the precursor complex in the gas-phase ligand metathesis of Ti(CH₃)Cl₃ with SiH₃N(CH₃)₂ yielding Ti(N(CH₃)₂)Cl₃ and SiH₃CH₃ (singlet) was studied in ωB97X-D3(BJ), where its Ti–C distance (bond broken in the reaction) equals 2.05 Å, its Mayer bond order of the Ti–C bond broken in the reaction equals 1.18, its Si–N distance (bond broken in the reaction) equals 1.80 Å, its Mayer bond order of the Si–N bond broken in the reaction equals 0.84, its distance between the Ti and N atoms that become bonded in the reaction equals 2.32 Å and its Mayer bond order for the titanium–nitrogen bond established in the course of the reaction equals 0.35.

An In atom (bonded to 5 O and 1 H; to 6 O without the defect; 1.89 Å from the defect) at an O vacancy holding one H (charge -1; as H on metal; the missing O was bonded to 3 In and 1 Zn; nearest metals Zn at 2.1 Å, In at 2.3 Å, In at 2.5 Å, In at 2.5 Å and In at 2.8 Å) in amorphous InGaZnO4 of low density (5.53 g/cm³) was studied in LAK on r2SCAN geometries (remark: such values missed their lab check, which had only other elements; a learned potential made the glass; it may ionize in a larger cell; metals trap two of the electrons, and in HSE06 such forms are almost never as stable as charge +1; the sign means little, as η is near 1), where its ¹¹⁵In nuclear quadrupole coupling constant (C_Q) equals -100 MHz.

An O atom (bonded to 2 In, 1 Ga and 1 Zn at 1.88 to 2.39 Å) in amorphous In-Ga-Zn-O (In:Ga:Zn = 5:1:6) (defect-free, quenched sample 5) was studied in LAK on r2SCAN geometries (remark: such values missed their lab check; a learned potential made the glass; the sign means little, as η is near 1), where its C_Q(¹⁷O) equals 1.80 MHz.

Within CCSD(T)//ωB97X-D3(BJ), dissociative electron ionisation of isolated GeF₄(PH₃) (products: GeF₄, PH₃⁺, 2 e⁻) (remark: not checked against measurements) is found to have a reaction threshold energy from thermochemistry at 0 K of 9.82 eV.

Within rev-vdW-DF2, the saddle point for F migration into the Ir(111) surface (the most weakly bound atom of an adsorbed layer of 10.3 F atoms/nm² (6 per cell), with the others left on the surface, between its most stable site on the surface and that 2.15 to 4.3 Å deep) (remark: the saddle leads to a state with a displaced host atom) is found to have a maximum displacement of a substrate atom due to all F atoms in the supercell of 0.92 Å and an energy cost of the host-lattice distortion caused by all F atoms in the cell together of 4.00 eV.

Within PBE0-D3(BJ) on r2SCAN+rVV10 geometries, the reaction Nb-O + NH3 → Nb-NH2 + H-O of one molecule with one Nb-O bond in glassy Nb₂O₅ (at one 3.39 Å bond picked for a low transition state, with the attacked Nb bonded to 5 O, and the leaving O to 2 Nb at angles of 113° and 134° to the bond) (remark: the same calculation in r2SCAN+rVV10 missed its lab check on reaction energies; a learned potential made the glass; other bonds change too; the search is unsure in glasses with a metal; the attacked bond doesn't fully break; counted from a lower form of the glass) is found to have a reaction energy relative to the gas-phase molecule and the pristine glass (negative = exothermic) of -0.44 eV.

Within HSE06 on r2SCAN geometries, an O atom (bonded to 1 In, 1 Ga and 1 Zn; 3.61 Å from the defect) at interstitial H (charge +1; as a hydroxyl; nearest metals Ga at 2.2 Å, Zn at 2.4 Å, Ga at 2.7 Å, In at 2.8 Å and In at 2.9 Å) in amorphous In-Ga-Zn-O (In:Ga:Zn = 1:4:1) (remark: such values missed their lab check; a learned potential made the glass) is found to have a C_Q(¹⁷O) of 5.21 MHz.

Within DD-r2SCAN, Fe_Ti in rutile TiO₂ (net spin 4 μB at charge +2 and 3 μB at charge +1) (remark: one charge is never the lowest (negative U); the spin is unsure; depends on the cell's size; from an extrapolated curve; such barriers missed their lab check, and real ones can be far lower) is found to have a Marcus barrier height for electron trapping at the defect with charge +2 of 1.22 eV.

a metal-ferroelectric-metal stack of (111)-oriented Pca2_1 Hf₀.₅Zr₀.₅O₂ and Rh(111) electrodes at zero bias (6 cation planes thick, ordered alloy, fcc Rh strained to fit the film, abrupt single-domain model, polarization counted from cubic fluorite, with 1/2 O removed for each outermost cation at its top interface, polarized toward the top interface) was studied in PBEsol on r2SCAN+rVV10 geometries (remark: the same calculation in HSE06 missed its lab check), where its electron injection barrier at the electrode from which the polarization points away equals 1.73 eV, its n-type Schottky barrier with polarisation pointing towards the interface equals 1.62 eV, its hole barrier height for polarization directed away from the interface equals 2.29 eV and its hole Schottky barrier height with polarization pointing toward the interface equals 2.40 eV.

Within r2SCAN molecular dynamics, the recoil ejection of F from the surface of clean TiN(100) after replacing N with 3 F at 1.4 nm⁻² (kick along the outward normal to the F atom, which has 5 F-Ti bonds to the surface and lies 2.01 Å below the highest atom, 0.71 nm² cell at 0 K, one trajectory after a recoil of 9.946 eV) is found to have a restoring force F acting on the recoiling F atom at 50.36 fs of 1.00 eV/Å, a restoring force F acting on the recoiling F atom at 60.09 fs of 0.53 eV/Å and a restoring force F acting on the recoiling F atom at 72.62 fs of 0.27 eV/Å.

Within RPBE, hafnium diffusing along a symmetric Σ3 (111)[1-10] tilt boundary in FCC copper (remark: the same calculation in r2SCAN missed its lab check) is found to have an activation enthalpy of diffusion in the [1-10] direction, including any defect formation enthalpy of 1.41 eV, an activation enthalpy of diffusion in the [11-2] direction, including any defect formation enthalpy of 1.41 eV, an activation energy in the easiest direction minus the bulk value of -0.04 eV and an activation energy in the easiest direction minus the bulk value, plus the segregation energy of 0.00 eV.

The band of the O-H stretch of weakly hydrogen-bonded OH bonded to three La (the higher in wavenumber of 2 such; 2 modes per cell) at the reacting site before the step O-H* + HfCl4 → O-HfCl3* + HCl on (0001)-oriented hexagonal La₂O₃ with a hydroxylated surface (OH coverage: 10.0 nm⁻²) (1.2 nm² cell) was studied in r2SCAN+rVV10 (remark: not checked against measurements; one of several forms of this termination), where its out-of-plane IR intensity per cell equals 11 km/mol.

an antiparallel bilayer of MgCl2 on SnS2 in AbC BaC stacking (sites lettered from the bottom, anions in capitals, strained to a common lattice) was studied in rev-vdW-DF2 (remark: not checked against measurements), where its total energy relative to the AbC AcB stacking equals 0.28 meV per unit cell, its interlayer distance between facing atomic planes equals 3.092 Å, its change in electrostatic potential from the bottom vacuum to the top vacuum equals 112.9 mV, its interlayer shear phonon frequency with the layers treated as rigid equals 18.7 1/cm and its layer-breathing mode (LBM) frequency for rigid layers equals 37.8 1/cm.

Within HSE06 + transition-state theory with r2SCAN prefactors, interstitial hydrogen in amorphous indium hafnium oxide (In:Hf = 5:1) (155-atom sample no. 2) (remark: a learned potential made the glass; the activation energy is too high, to judge by measurements on In-Ga-Zn oxides) is found to have a log10(D [cm²/s]) (q = +1, T = 100 °C) of -16.6, a log10(D [cm²/s]) (q = +1, T = 200 °C) of -13.4, a log10(D [cm²/s]) (q = +1, T = 300 °C) of -11.3 and a log10(D [cm²/s]) (q = +1, T = 400 °C) of -9.8.

C54-TiSi₂(001), restructured from the clean surface, after adsorbing 5.1 S per nm² (1.57 nm² cell) was studied in r2SCAN+rVV10 (remark: a rebuilt layer, which a real surface needn't reach), where its ⟨q_Bader⟩ before modification, surface Si sites taking up 1 added S equals -0.61 e, its mean Bader charge of surface Si bonded to 1 added S, after modification equals 0.00 e, its mean length of the intact back bonds to Si, Ti before the modification (surface Si bonded to 1 S of the added atoms) equals 2.588 Å and its mean length of the intact back bonds to Si, Ti after the modification (surface Si bonded to 1 S of the added atoms) equals 2.599 Å.

The band of the Si-O stretch of O bonded to Hf and Si (mixed with the Hf-O stretch of O bonded to Hf and Si; one mode per cell) at the reacting site before the step O-HfCl3* + Me2NNH2 → O-HfCl2(NHNMe2)* + HCl (earlier: HfCl4 binds at O-H and loses Cl as HCl) on hydroxylated α-cristobalite SiO₂(101) (single silanols, 4.9 OH/nm²) (1.6 nm² cell) was studied in r2SCAN+rVV10 (remark: such values missed their lab check in r2SCAN+rVV10), where its harm. freq. equals 1031 1/cm and its harmonic frequency with H replaced by D equals 1033 1/cm.